First-principles data

substrate-free Hf0.5Zr0.5O2 film with a thickness of 8 cation layers, cut parallel to the (110) plane of the polar Pca21 crystal, pristine surfaces, 2×1 lateral cell, c-axis polarization, Hf and Zr occupying alternate cation planes
functional: r2SCAN+rVV10
remark: not checked against measurements; the k-mesh can miss a band edge
electron affinity from the bulk CBM, averaged over both surfaces: 1.57 eV

free-standing (100) slab of nonpolar orthorhombic (Pbcn) HfO2 with 6 cation layers, Miller indices refer to a 4.9 × 5.7 × 5.2 Å cell, 1 O per 30 Å² cell on each surface replaced by 2 F each
functional: one-shot HSE06 on r2SCAN+rVV10 orbitals and geometries
remark: not checked against measurements; the k-mesh can miss a band edge
electron affinity from the bulk CBM, averaged over both surfaces: 3.00 eV

substrate-free ZrO2 film with a thickness of 8 cation layers, cut parallel to the (101) plane of the polar Pca21 crystal, polar axis [001], H2O-covered surfaces (5 H2O/37 Å² each)
functional: one-shot HSE06 on r2SCAN+rVV10 orbitals and geometries
remark: not checked against measurements; it may have no barrier to the lower form; some molecules are loosely bound and turn easily; sensitive to the arrangement of H; only metastable; the k-mesh can miss a band edge
bulk-referenced electron affinity (positive polarization face): -0.25 eV
EA (bulk band edge, negative polar face): 3.33 eV